Calculated properties

At the r²SCAN level, the hexagonal NbMoN2 (11-20) surface (space group P-6m2) (4.3-Å-thick slab) shows a work function of 3.80 eV.
According to GGA-PBEsol, the (100) surface of Cs2InAlBr4Cl2 (space group I4/mmm) (15.8 Å film) (remark: doubtful: the cells may differ in a second way, such as a distortion that only some of them made, so their differences needn't come from the stated change) has a surface energy of 0.09 J/m2.
According to r2SCANh, orthorhombic ordered Si0.5Ge0.5O2 (space group C222_1) has a computed electronic band gap of 5.84 eV.
At the GGA-PBEsol level, CsGaS2-mC16 (space group C2/c) shows a computed largest spacing between adjacent energy levels near the Fermi level of 2.929 eV and a computed E_gap (HOMO-LUMO) of 2.929 eV.